r2SCAN predicts that amorphous Hf55Sr25La20 oxide (remark: a learned potential made the glass) has a total dielectric constant (electronic + ionic) of 18.901.
r2SCAN+rVV10 gives melt-quenched amorphous B0.54Si0.46O1.73 (remark: a learned potential made the glass) an electronic dielectric constant of 2.10 and a static dielectric constant (electronic + ionic) of 3.46.
r2SCAN+rVV10 gives melt-quenched amorphous Te0.69Sb0.31 (remark: a learned potential made the glass; this method failed its lab check; its conductivities tend to be low) a κ_AF at 600 K of 0.163 W m⁻¹ K⁻¹.
r2SCAN+rVV10 gives amorphous Si84Mg16 oxynitride with 69% N (remark: a learned potential made the glass) a specific heat capacity in the harmonic approximation at 500 K of 0.976 kJ/(kg K) and a specific heat capacity in the harmonic approximation at 600 K of 1.04 kJ/(kg K).